compound  space group  system  method  remark  result  experimental value
CdCuOS  P4/nmm, #129  under biaxial strain of +1.5% in the (100) plane  DFT-HSE06  without LO-TO splitting  top optical phonon 635 cm-1  -
CuO  P42/mmc  -  DFT-HSE06  doubtful: it includes the strain energy of another functional's geometry  energy of formation -0.4 eV/atom  CuO (C2/c): formation enthalpy = -156.06 kJ/mol (298 K)
Mg3Y3RhSi2  P-62m  -  DFT-r2SCAN  -  energy of formation -0.7 eV/atom  -
MgZrAg  P6$_{3}$/mmc, #194  -  DFT-PBEsol  -  volume 19 Å³/atom  -
GdCuOSe  P4/nmm, #129  uniaxial strain ∥ [100]: +2.25%  DFT-PBEsol  without LO-TO splitting  top optical phonon 488 cm-1  -
CaMgAu2Zn  F222  -  DFT-HSE06  -  volume 21 Å³/atom  -
ScInAlN$_{3}$  P3m1, #156  -  WC  doubtful  hole mass (harmonic mean over directions) 0.686 m_e  -
NiRu$_{3}$Cu$_{8}$  P$\bar{3}$m1, #164  -  DFT-r2SCAN  -  volume 12 Å³/atom  -
InO  I4/mmm, #139  -  DFT-HSE06  -  computed smallest direct gap 1.625 eV  -
MgLaCu$_{2}$Ge$_{2}$  P$\bar{3}$m1, #164  -  DFT-PBEsol  -  lowest optical phonon at the zone centre (negative if imaginary) 93.26 cm⁻¹; resistivity from phonons at 300 K (in the basal plane) 22.78 μΩ cm; resistivity from phonons at 300 K (along c) 21.94 μΩ cm; electron-phonon coupling constant λ 0.365; electrons' mean free path at 300 K 7.794 nm  -
In$_{4}$AlN$_{4}$As  Imm2, #44  -  DFT-PBEsol  -  bulk modulus 118 GPa  -
Hf$_{4}$ZnP  I422, #97  -  WC  -  computed band gap 0.0 eV  -
MoWPt$_{8}$  P4/m, #83  -  MACE-MPA-0 (machine-learned potential)  -  volume 15 Å³/atom  -
ZnPbP$_{2}$  I$\bar{4}$2d, #122  -  DFT-HSE06  -  computed smallest direct gap 0.529 eV  -
CaPdZnGa2  I-4m2  -  PET-OMat-S (machine-learned potential)  without LO-TO splitting  top optical phonon 204 cm-1  -
CBrN  Pmmn, #59  external pressure of 4 GPa  PET-OMat-S+D3(BJ) (machine-learned potential)  -  volume 17 Å³/atom  -
cubic CaF$_{2}$  -  shear strain of +3.38% between the [110] and [001] directions  vdW-DF3-opt1  -  energy relative to the unstrained cell 1.615 meV/atom; shear stress 1.155 GPa  -
RbKHgP  P6$_{3}$mc, #186  using the RbKNaP cell parameters  DFT-HSE06  -  density of states within about 0.2 eV of the Fermi level 0.547 states/eV per atom  -
ZrSnTe4  P3m1  -  rVV10  without LO-TO splitting  top optical phonon 193 cm-1  -
Mg$_{2}$AgGaS$_{4}$  I$\bar{4}$2m, #121  -  DFT-HSE06  -  computed smallest direct gap 3.354 eV; hole mass (harmonic mean over directions) 1.919 m_e  -
CdGeP$_{2}$  I$\bar{4}$2d, #122  using the CdGeAs$_{2}$ cell parameters  HISS+SOC  -  computed band gap 1.2 eV  unstrained CdGeP2 (I-42d): band gap = 1.8 eV (0 K)
Pd$_{5}$Sn$_{7}$  I4mm, #107  -4.5% uniaxial deformation along [100], cell otherwise fixed  DFT-PBEsol  without LO-TO splitting  top optical phonon 226 cm-1  -
ZrTe$_{2}$S$_{6}$  C2/m, #12  under biaxial strain of -3% in the (001) plane, other dimensions fixed  r²SCAN+D3(BJ)  -  computed smallest direct gap 0.943 eV  -
Ti$_{2}$Rh$_{4}$SiGe  Cmmm, #65  -  DFT-HSE06  without LO-TO splitting  top optical phonon 369 cm-1  -
CaLaZn$_{4}$  Imm2, #44  -  PET-OMat-S (machine-learned potential)  -  shear modulus (Hill average) 23.07 GPa; Young's modulus (Hill average) 59.62 GPa; Poisson's ratio (Hill average) 0.292; longitudinal speed of sound in a polycrystal 3.772 km/s; transverse speed of sound in a polycrystal 2.043 km/s; elastic Debye temperature 242.0 K  -
Y3TiO  Pm-3m  on the lattice of Y3ZrO  DFT-HSE06  -  density of states within about 0.2 eV of the Fermi level 1.281 states/eV per atom  -
GaAlBP3  P3m1  -  DFT-PBEsol  -  energy of formation -0.2 eV/atom  -
anatase HfO$_{2}$  I4$_{1}$/amd, #141  uniaxial strain ∥ [001]: -1%  DFT-HSE06  -  computed smallest direct gap 6.330 eV  unstrained HfO2 (phase not stated): smallest direct gap = 5.9 eV
Rb2PbZn2S4  C2/m  -  DFT-PBEsol  -  hole mass (harmonic mean over directions) 1.113 m_e; shear modulus (Hill average) 17.60 GPa; Young's modulus (Hill average) 44.24 GPa; highest zone-centre vibration of the computed cell 319.5 cm⁻¹; Poisson's ratio (Hill average) 0.257; longitudinal speed of sound in a polycrystal 3.410 km/s  -
RhPd  R$\bar{3}$m, #166  -  HISS  -  density of states within about 0.2 eV of the Fermi level 0.852 states/eV per atom; mean Fermi velocity 6.037 10⁵ m/s  -
Gd2S3-type Sc$_{2}$O$_{3}$  -  -  HISS  -  computed smallest direct gap 4.871 eV  Sc2O3 (cubic, Ia-3): band gap = 6.0 eV
Ti$_{2}$AlSn  I$\bar{4}$m2, #119  -  DFT-PBEsol  -  lowest optical phonon at the zone centre (negative if imaginary) 146.0 cm⁻¹; resistivity from phonons at 300 K (in the basal plane) 27.75 μΩ cm; resistivity from phonons at 300 K (along c) 29.08 μΩ cm; electron-phonon coupling constant λ 0.293; electrons' mean free path at 300 K 5.510 nm  -